formula  symmetry  system  theory  remark  result  measured
cubic Li3Bi  Fm-3m  -  PBE+D3  -  lowest optical phonon at the zone centre (negative if imaginary) 173.5 cm⁻¹  -
Ag1 In2 Sn2  No. 139  +2% strain along [110], no Poisson relaxation  PET-OMAD-S (machine-learned potential)  -  energy relative to the unstrained cell 1.718 meV/atom; uniaxial stress, positive in tension 1.129 GPa  -
tin(II) selenide  -  free-standing 2D crystal  revPBE  -  ionization potential 4.40 eV  -
Ga2 Ni3 O8 V1  No. 166  -  PBE+U  -  largest spin moment on one atom 1.770 μB  -
KAlTi2O6  Pmm2  -  SevenNet-0 (machine-learned potential)  doubtful: it relaxed to a cell whose proportions differ from the given one's by over 8%  volume 14.7 Å³ per atom  -
InGaN2  P3m1  at 4 GPa  PET-MAD-S 1.6 (machine-learned potential)  -  volume 13.1 Å³ per atom  -
Cl12 Cs4 Sn1 Ti1  No. 123  at a pressure of 0.5 GPa  revPBE  -  theoretical smallest direct gap 2.397 eV  -
cubic rubidium lead triiodide  No. 221  -  DFT-PBE  -  volume 52.3 Å³ per atom  -
PbCaZrRuO6  F-43m  -  SevenNet-l3i5 (machine-learned potential)  -  energy of formation -2.03 eV per atom  -
Ge2 Se1 Sn2 Te3  -  free-standing 2D crystal, +0.8% in-plane biaxial strain  rev-vdW-DF2  -  theoretical smallest direct gap 0.366 eV  -
Se4 Sn1 V1  No. 164  +2% strain along [11-20], no Poisson relaxation  PBE+D3(BJ)  -  theoretical band gap 0.00 eV  -
Pt3Ni4Ge3Si  P3m1  -  r²SCAN+rVV10  -  density of states within about 0.4 eV of the Fermi level 0.414 states/eV per atom  -
ordered Sn0.5Si0.5O2  No. 82  -  WC  doubtful  hole mass (harmonic mean over directions) 4.546 m_e  -
Co3Ni2  C2/m  -  r²SCAN+rVV10  -  net moment 1.36 μB per atom  Co0.6Ni0.4 (alloy, Fm-3m): saturation moment per atom 1.33 μB
Cr1 Nb1 P1  No. 62  -  LAK  -  density of states within about 0.4 eV of the Fermi level 0.410 states/eV per atom; spin polarisation near the Fermi level 0.33 %; largest spin moment on one atom 2.182 μB  -
Ni1 Sc3 Si3  No. 12  (001)-plane biaxial strain: -3%  DFT-PBEsol  -  volume 15.7 Å³ per atom  -